We ran DD-RSH-CAM on Ge-site Ga in orthorhombic germanium monoselenide and found that its distance from the Ga atom to its nearest neighbour, Se (charge +1) is 2.35 Å, its displacement of the Ga atom from the lattice site (charge +1) is 0.90 Å, its distance from the Ga atom to its nearest neighbour, Se (charge 0) is 2.54 Å, its displacement of the Ga atom from the lattice site (charge 0) is 0.15 Å, its distance from the Ga atom to its nearest neighbour, Se (charge -1) is 2.69 Å and its displacement of the Ga atom from the lattice site (charge -1) is 0.34 Å.